rutile TiO2 in P42/mnm, Au on Ti's site, net spin 0 μB at charge -1 and 1 μB at charge -2 by HSE06 (remark: depends on the cell's size; a lower state was found) → trap level Et − Ev (-2/-1) 2.31 eV, trap depth Ec − Et (-2/-1) 1.11 eV
reaction AlCl3* → AlCl2* + Cl* on Al-terminated γ-TiAl(110) precovered with 3.7 CH3CH(CH3)O per nm², supercell area of 1.37 nm² by harmonic transition-state theory on rev-vdW-DF2 (remark: this method missed its lab check on clean surfaces' barriers; the layer rearranges into a higher form than its reference, and a lower one may exist; an adsorbed state may be short-lived; the search may have missed a lower arrangement of the layer; no saddle, as the path falls straight to the products; may be too fast, as any rise to the separated fragments isn't counted) → log10 of the forward rate constant in s⁻¹ at 200 °C 11.9, log10 of the forward rate constant in s⁻¹ at 300 °C 12.0, log10 of the forward rate constant in s⁻¹ at 400 °C 12.1
reaction of MoH3Cl with H2 to form MoH4 and HCl in the gas phase by r2SCAN-D4//ωB97X-D3(BJ) (remark: the same calculation in ωB97M-V missed its lab check on activation energies; the saddle lies below the separated products) → ΔH‡ (298 K, triplet path, vs. separated reactants) 140.4 kJ/mol
gas-phase ion-pair formation e⁻ + SiPhCl2 → SiPhCl⁺ + Cl⁻ + e⁻ by CCSD(T)//ωB97X-D3(BJ) (remark: not checked against measurements) → 0 K thermochemical limit for the reaction 7.93 eV
3C-silicon carbide, (B_C + B_Si) complex, 3C polytype, charge +1, spin 1/2, about Cs symmetry, nucleus: Si with 3 C at 1.87 to 1.90 Å and 1 B at 1.93 Å, 1.93 Å from the atom with the most spin by PBEsol on HSE06 geometries (remark: probably depends on the cell's size) → site spin magnetisation (Voronoi-cell integration) 0.004 electrons
zinc-blende SiGe, Mn_Si defect, an ordered alloy, charge -1, spin 2, about Cs symmetry, nucleus: Ge with 3 Si at 2.37 to 2.39 Å and 1 Mn at 2.52 Å, 2.52 Å from the atom with the most spin by DD-PBE0 on HSE06 geometries (remark: may be spin-contaminated) → site spin magnetisation (Voronoi-cell integration) -0.138 electrons
gaseous WCl5(NHtBu)⁻, doublet, anion of: (tert-butylamido)pentachlorotungsten by ωB97X-D3(BJ) → minimum W–Cl distance between central atom and ligand 2.342 Å, maximum centre-to-ligand W–Cl distance 2.409 Å, internuclear separation R(W–N) 1.929 Å, smallest chlorine–tungsten–chlorine angle 87 °, widest Cl–W–Cl angle 179 °, smallest ∠(Cl–W–N) 85 °
alpha-aluminum oxide, In_Al defect, spin-polarized, total moment 0 μB at charge state 0 and 1 μB at charge state -1 by DD-r2SCAN (remark: one charge is never the lowest (negative U)) → mass-weighted displacement ΔQ between charge states 0 and -1 2.65 amu^½ Å, maximum ionic displacement between the 0 and -1 charge states 0.20 Å
a 4-atom Zn cluster on monolayer 1T-HfS2, lowest flat-lying form by r2SCAN+rVV10 → minimum Zn-Zn interatomic distance in the cluster 2.35 Å, nearest-neighbour distance to surface S 2.32 Å, Bader charge transfer from the cluster to the support (positive when the cluster loses electrons) 1.33 e, net Hirshfeld spin moment of the cluster 0.0 μ_B, metal–support adhesion energy of the whole cluster, with the free cluster held in its adsorbed shape (positive if bound) 3.36 eV
2-QL Ga2Te3 film (α-In2Se3 prototype) with AbBcA–BaCcB stacking and an octahedral–octahedral interface, atomic planes listed from the bottom, A/B/C for anions and a/b/c for cations by r2SCAN+rVV10 (remark: not checked against measurements; a layer's own planes slip at some shifts, so it may keep its form only by symmetry) → valence band edge position EV relative to E_vac above the slab (at 0.30 of the path from Γ to M) -4.424 eV, fraction of the VBM state localized on layer 1 from the bottom 78 %, fraction of the VBM state localized on layer 2 from the bottom 22 %, CB minimum w.r.t. the vacuum above the top surface (k at 0.91 of Γ→M) -4.178 eV, proportion of the conduction-band-edge state localised in layer 1 from the bottom 30 %, proportion of the conduction-band-edge state localised in layer 2 from the bottom 70 %
uncovered (111) face of iridium, band of the Si-H stretch of SiH bonded to three Ir (one mode per cell) at the reacting site after the step SiH2Cl* → SiH2* + Cl* (earlier: SiH2Cl2 dissociates at its bond to Cl), 1.0 nm² surface cell by r2SCAN+rVV10 (remark: not checked against measurements; one H had left the Si atom beforehand, which the equation doesn't show; the product may have lower forms) → out-of-plane IR intensity per cell 25 km/mol
wurtzite GaN in P63mc, Li on Ga's site next to Sc on Ga's site, charge 0, spin 1, about Cs symmetry, nucleus: Ga with 4 N at 1.89 to 1.97 Å, 3.29 Å from the atom with the most spin, mean of 2 alike by r2SCAN on HSE06 geometries → CQ(⁶⁹Ga) -13.6 MHz, site spin magnetisation (Voronoi-cell integration) -0.001 electrons
Ru (ruthenium metal) in Fm-3m, under uniaxial compression along [110], all other stress components relaxed by r2SCAN (remark: past the first instability in r2SCAN) → minimum Christoffel stiffness over all directions and polarizations (8% strain in compression) 113.6 GPa, minimum Christoffel stiffness over all directions and polarizations (14% strain in compression) 39.8 GPa
gaseous MnMe(CO), name: carbonyl(methyl)manganese by binary-encounter-Bethe (BEB) theory on G0W0 levels//ωB97X-D3(BJ) (remark: not checked against measurements; a structure keeps a stray imaginary mode) → total ionisation cross section σ_ion for 8 eV electrons 0.104 Å², total ionisation cross section σ_ion for 10 eV electrons 0.378 Å², total ionisation cross section σ_ion for 12 eV electrons 0.905 Å², total ionisation cross section σ_ion for 15 eV electrons 1.97 Å², total ionisation cross section σ_ion for 20 eV electrons 4.15 Å², total ionisation cross section σ_ion for 30 eV electrons 7.29 Å²
an extra O atom in amorphous Ni60Nb40, in one cell, at the most stable site, with nearby atoms Nb 2.14, Nb 2.18, Nb 2.25, Nb 2.26, Nb 2.26, Nb 2.72 Å away, without zero-point energy by r2SCAN (remark: not checked against measurements; a most stable site has a host atom moved to another place, and a lower one may have been missed; a learned potential made the glass) → lowest site solution energy per atom referenced to gaseous O2 in its triplet state -3.79 eV
bixbyite indium(III) oxide, (N_O + Va_In) complex, charge 0, spin 1, on the In site with 6 O at a mean 2.19 Å, about C1 symmetry, nucleus: In with 5 O at 2.12 to 2.16 Å, 3.42 Å from the atom with the most spin by HSE06 → indium-115 quadrupole coupling constant eQV_zz/h 252 MHz, η_EFG 0.30, site spin magnetisation (Voronoi-cell integration) 0.010 electrons, spin-up minus spin-down s occupation in the atom's PAW sphere 0.002 electrons, atomic p spin population ρp (PAW sphere) 0.004 electrons, d contribution to the site's PAW-sphere spin magnetisation 0.003 electrons